ordered Cd0.25Mg0.75O (010) surface (Cm, no. 8), 8.4 Å slab / DFT (PBE) / mean NN distance 1.976 angstrom / film thickness (nucleus to nucleus) 7.101 angstrom / shortest interatomic distance 1.903 angstrom